Crystal	Space group	Functional	Result
BaGaGe	No. 194	r2SCAN	ρ × λ (worst axis) 46.4 ×10⁻¹⁶ Ω m²
Ni7GaGe2	No. 139	r2SCAN	ρ × λ (worst axis) 18.5 ×10⁻¹⁶ Ω m²
Sn6As2TeS3	C2/m	r2SCAN+rVV10	ρ × λ (worst axis) 37.8 ×10⁻¹⁶ Ω m²
BaPd3Zn2	No. 191	r2SCAN	ρ × λ (worst axis) 28.4 ×10⁻¹⁶ Ω m²
LaPtGe	No. 187	r2SCAN	ρ × λ (worst axis) 20.2 ×10⁻¹⁶ Ω m²
TmCoSn	No. 62	r2SCAN	ρ × λ (worst axis) 41.9 ×10⁻¹⁶ Ω m²
La6GeSb5	No. 12	r2SCAN+rVV10	ρ × λ (worst axis) 34.9 ×10⁻¹⁶ Ω m²
Sr4Zn3Si	No. 25	r2SCAN	ρ × λ (worst axis) 107 ×10⁻¹⁶ Ω m²
Ti5Sb3N	P63/mcm	r2SCAN	ρ × λ (worst axis) 39.9 ×10⁻¹⁶ Ω m²; spin polarization of the current -4 %
Fe2Ni3Rh	No. 65	r2SCAN	ρ × λ (worst axis) 11.6 ×10⁻¹⁶ Ω m²; spin polarization of the current 58 %
TiNbPd2	No. 123	r2SCAN	ρ × λ (worst axis) 13.0 ×10⁻¹⁶ Ω m²
Nb3VMo8	No. 71	r2SCAN	ρ × λ (worst axis) 9.77 ×10⁻¹⁶ Ω m²